[N12] tetragonal LaPdAuGe₂(100) slab in P4/nmm, 8.8-Å-thick slab (remark: doubtful: it includes the strain energy of another functional's geometry): specific surface energy = 1.12 J m-2
[HSE06] monoclinic MgCd₂O₃(010) slab in Cc, 10.4-Å-thick slab: theoretical direct gap E_g,dir = 2.421 eV
[r²SCAN] NbRh, (101) film, about 11 Å thick: WF = 4.27 eV
[r²SCAN] Sr3RhIn3Sn2 in P31m, neutral Sn vacancy, 27-atom cell: mean outward NN displacement Δr around the defect = -0.022 Å, maximum atomic displacement in the host lattice = 0.112 Å
[BEEF-vdW] monoclinic Sr₄Pt₂Cu₆PbAs₇ in Cm, intermediate defect pair: density of states within about 0.4 eV of the Fermi energy = 0.369 states/eV per atom
[r²SCAN] rhombohedral Pt₃Ni₄(112̄0) slab in R3̄m, 4.0-Å-thick slab: specific surface energy = 2.13 J m-2
[GGA-PBEsol] alpha′-Ag3In in Pm-3m, Rh substituting for Ag, 1 in 24: substitutional energy = -0.10 eV
[HSE06] orthorhombic PdNi₃B₂ in Fmm2: density of states within about 0.4 eV of the Fermi energy = 0.365 states/eV per atom
[HSE06] ilmenite-type zinc metagermanate, platinum-on-germanium substitution, 1 out of 8: theoretical widest band gap in the vicinity of the Fermi level = 3.871 eV, theoretical HOMO-LUMO gap = 3.871 eV
[MACE-MPA-0 (machine-learned potential)] triclinic ZnCdGe₂As₄ in P1: ΔH_f = -0.13 eV/atom
[HSE06] monoclinic InCrGaF₆ in C2, neutral fluorine interstitial, 27-atom supercell: theoretical widest band gap in the vicinity of the Fermi level = 3.334 eV, theoretical HOMO-LUMO gap = 3.334 eV, net spin magnetic moment per cell = 11 Bohr magnetons, largest on-site spin moment = 3.318 Bohr magnetons
[LDA] orthorhombic TaWSe₄ in Pmma: density of states within about 0.4 eV of the Fermi energy = 0.492 states/eV per atom
[MS-PBEl] triclinic ordered Hf₁.₅Zr₁.₅O in P1: density of states within about 0.4 eV of the Fermi energy = 0.495 states/eV per atom
[r2SCAN+SOC] tetragonal Y₄HfN₅(110) slab in I4/m, 16.0-Å-thick slab: WF = 1.89 eV
[r²SCAN] trigonal Mg₃Y₃IrCuZn in P3, neutral iridium-on-magnesium antisite defect, 27-atom supercell: mean outward NN displacement Δr around the defect = -0.094 Å, maximum atomic displacement in the host lattice = 0.222 Å
[PET-OMAD-S (machine-learned potential)] Y6P5As in C2/m: ΔH_f = -1.67 eV/atom
[HSE06] monoclinic Ag₂HgGeS₃Se(010) slab in Cm, 4.0-Å-thick slab: theoretical direct gap E_g,dir = 2.893 eV
[r²SCAN] trigonal Pt₂Ag in P3: lattice parameter a = 5.600 Å, lattice parameter c = 6.973 Å
[GGA-PBEsol] orthorhombic BaSrGe₃(100) slab in Cmcm, 9.7-Å-thick slab: density of states within about 0.2 eV of the Fermi energy = 0.521 states/eV per atom
[optPBE-vdW] monoclinic Sn₄S₅SeTe₂ in Pm, chlorine-on-sulfur substitution (site 5 of 5), 1 out of 10: density of states within about 0.4 eV of the Fermi energy = 0.282 states/eV per atom
[HSE06] NiAs-type MgTe in P63/mmc, Ge substituting for Te, 1 in 24 (remark: doubtful): largest on-site spin moment = 0.757 Bohr magnetons
[GGA-PBEsol] tetragonal manganese distannide (MnSn₂) in I4/mcm, yttrium-on-tin substitution, 1 out of 16: density of states within about 0.4 eV of the Fermi energy = 0.663 states/eV per atom, spin polarization P close to the Fermi level = -29.76 %, net spin magnetic moment per cell = 16.3 Bohr magnetons, largest on-site spin moment = 2.481 Bohr magnetons
[EV93] rhombohedral Al₄Nb₃C₆ in R3̄m, neutral missing carbon atom (next to 3 Al and 3 Nb), 52-atom supercell: density of states within about 0.4 eV of the Fermi energy = 0.266 states/eV per atom
[HISS] orthorhombic Mn₆Co₅Pt in Immm: net magnetic moment μ = 2.58 μB per atom
[PET-MAD-S 1.6 (machine-learned potential)] orthorhombic Pd₄Sn in Fdd2, neutral missing palladium atom (12-fold site), 30-site supercell, μ_Pd at the Pd-rich limit: E_f = 1.00 eV
[HSE06] orthorhombic AgPS in Pnma: ΔH_f = -0.17 eV/atom
[GGA-PBEsol] MoPt3Pd3 in P63/m, (0001) surface, 4.5 Å film: density of states within about 0.2 eV of the Fermi energy = 1.218 states/eV per atom
[r²SCAN] Sc2AsS in R-3m, La substituting for Sc, 1 in 14: lattice parameter a = 3.825 Å, lattice parameter c = 18.71 Å, average distance from the impurity site to the 6 nearest atoms = 2.858 Å, change in average atomic volume = 3.321 %
[mBEEF] Ta4SeS in Imma (remark: doubtful: it includes the strain energy of another functional's geometry): E_mix (ref. Ta₂Se and Ta₂S, both P4/nmm) = -5.814 meV per atom
[r2SCAN+rVV10] monoclinic Sr₂ZrPbO₆ in P2₁/c, bismuth-on-zirconium substitution, 1 out of 4: net spin magnetic moment per cell = 0.999 Bohr magnetons, largest on-site spin moment = 0.132 Bohr magnetons
[r²SCAN] Mg2Pt3Si in R-3m, neutral Mg-on-Si antisite, 24-atom cell: mean outward NN displacement Δr around the defect = 0.088 Å, maximum atomic displacement in the host lattice = 0.120 Å
[HSE06] ZnO in I4cm: ΔH_f = -1.46 eV/atom [experiment: ZnO (hexagonal, P63mc): formation enthalpy = -350.5 kJ/mol, or -1.816 eV/atom (298 K)]